RPBE//rev-vdW-DF2 predicts that an adlayer of CH on Hf/N-terminated HfN(100) (1.03 nm² cell) (remark: not checked against measurements; the program warned about an electronic state) has an adlayer formation energy per adsorbate at 1.0/nm², with gaseous CH₄ and H₂ as reference states of 2.53 eV, an adlayer formation energy per adsorbate at 5.8/nm², with gaseous CH₄ and H₂ as reference states of 2.41 eV, an adlayer formation energy per adsorbate at 7.8/nm², with gaseous CH₄ and H₂ as reference states of 2.39 eV, an adlayer formation energy per adsorbate at 8.8/nm², with gaseous CH₄ and H₂ as reference states of 2.47 eV and an adlayer formation energy per adsorbate at 9.7/nm², with gaseous CH₄ and H₂ as reference states of 2.60 eV.
harmonic transition-state theory on optB88-vdW//rev-vdW-DF2 predicts that the reaction SiHCl2* → SiHCl* + Cl* on Si-terminated PtSi(011) (axes b < a < c) (remark: the same calculation in rev-vdW-DF2 missed its lab check on barriers; no saddle was found on the path) has a log10 of the rate constant of the forward reaction in s⁻¹ at 200 °C of 9.4, a log10 of the rate constant of the forward reaction in s⁻¹ at 300 °C of 10.1, a log10 of the rate constant of the forward reaction in s⁻¹ at 400 °C of 10.6 and a log10(k_rev/s⁻¹) at 300 °C, per site at unit coverages of 7.7.